{"compound": "rhombohedral Co8Cu2TaTi", "space_group": "No. 160", "system": "uniaxial [0001] strain of -1%", "method": "PBEsol", "density of states N(E) averaged over approximately E_F ± 0.4 eV [states/eV per atom]": 1.248, "spin polarization near the Fermi level [%]": -47.42, "maximum site-projected spin moment [Bohr magnetons]": 1.006, "strain energy [meV atom⁻¹]": 0.995, "applied uniaxial stress (σ > 0 for tension) [GPa]": -2.750}